DFT results

Ga12La5SrBa2 in R-3m
functional: a learned potential, on slabs that it relaxed and DFT didn't
average surface energy of the equilibrium crystal shape from slabs relaxed with a machine-learned potential rather than DFT: 0.67 J m⁻²
fractional contribution of the dominant facet family to the Wulff surface area, using MLFF-relaxed rather than DFT-relaxed slabs: 59 %
Wulff shape flatness (MLIP-relaxed slabs, no DFT relaxation): 2.83
elongation of the Wulff construction from slabs optimized with a machine learning interatomic potential but not with DFT: 1
sphericity of the equilibrium crystal shape from slabs relaxed with a machine-learning potential rather than DFT: 0.76

ReCu2Br6 in P-3
functional: r2SCAN+rVV10
volume: 25.4 Å^3/atom

H2Si2O3 in C2
functional: r2SCAN+D4
total magnetic moment per atom: 0.00 μB/atom

SnBa2B6O12 in R-3
functional: r2SCAN
total magnetic moment per atom: 0.00 μB/atom

MgYLaO4 in Pnma
functional: r2SCAN
total magnetic moment per atom: 0.00 μB/atom

Al2ZnGeN4 (110) in I-42m
functional: r2SCAN
depth of the conduction band minimum below the vacuum level in semilocal DFT: 2.99 eV
ionisation potential from a semi-local functional: 6.36 eV

TiSiAs (001) in P4/nmm
functional: r2SCAN
γ_surf: 0.81 J m⁻²

Bi6LaSbS12 in P2_1/m
functional: r2SCAN+rVV10
elongation of the equilibrium crystal shape: 1.38
flatness of the Wulff polyhedron: 1.19
fractional area of the dominant set of symmetry-equivalent faces on the Wulff polyhedron: 24 %
area-weighted mean surface energy from the Wulff construction: 0.42 J m⁻²
5 nm particle formation energy: -0.595 eV per atom
sphericity of the equilibrium crystal shape: 0.88

Ca5Y2O7 in I4/mmm
functional: HSE06
mass density: 4.24 g/cm^3
energy relative to competing phases: 96 meV atom⁻¹

MgSiTeO6 in P312
functional: the RPA on the rivals' mixture (on r2SCAN's orbitals)
ΔE_RPA relative to the competing phase mixture: 44 meV atom⁻¹

Ru2BaSi2 (110) in Fddd
functional: r2SCAN
workfunction: 3.82 eV

UBC (010) in Cmcm, slab: large
functional: r2SCAN
adsorption energy E_ads of H at the r2SCAN level: -0.43 eV